Calculated properties

compound, case, functional, remark, decadic logarithm of the rate coefficient in s⁻¹ for reaction out of the adsorbed state at 250 °C
amorphous SiO2 with 4.1 OH per nm², "reaction O-H* + Mo(NtBu)2(NMe2)2 → O-Mo(NtBu)2(NMe2)* + HNMe2 (Mo(NtBu)2(NMe2)2 = bis(tert-butylimido)bis(dimethylamido)molybdenum) at a full inhibitor layer of butylphosphonic acid (bound by BuPO3H2 + OH* → PC4H10O3* + H2O; 3.4 per nm²), less one molecule per cell,, 1.45 nm² cell, gas at 10 Pa", transition-state theory on ωB97M-V//r²SCAN+rVV10, not checked against measurements; a lower path may exist; one patch of a glass that a learned potential made; the slab has a lower form; with estimated vibrations, 1.4